Simulation summary

CsCu₄Se₃ in #123; DFT-r2SCAN; volume per atom: 21 A^3/atom
WS2, doped with 10^20.7 cm⁻³ Nb, grown at 1000 °C with anion share 0.85; VASP (PBEsol); log10 hole carrier concentration (cm-3): 20.70; base-10 logarithm of the equilibrium solubility in cm⁻³: 20.90; supersaturation Δμ: -0.155 eV
ThAgAu₂ in #194; DFT-r2SCAN; net magnetization: 0.0 μB/atom
Ta₂VO₆(AsO₄) in #14; r2SCAN+rVV10; volume per atom: 15 A^3/atom
CsTaNbS4 in Pm; DFT-r2SCAN; enthalpy of formation: -1.4 eV atom⁻¹
ThAl₂Si₂ in #164; DFT-r2SCAN; theoretical band gap: 0.0 eV
K₂Th₅Si₁₂ in #71; DFT-PBE; mass density: 6.10 g/cc; energy relative to the most stable decomposition products: 36 meV per atom; E_coh per atom: 5.09 eV atom⁻¹; electronic DOS g(EF): 0.52 per eV per atom
cation-first AlP/SiGe₃ at −0.5% strain with P–Zn pairs; our DFT code (PBE) (remark: positive if it keeps its carrier in the second material); valence band edge offset: 0.809 eV; conduction band discontinuity: 0.365 eV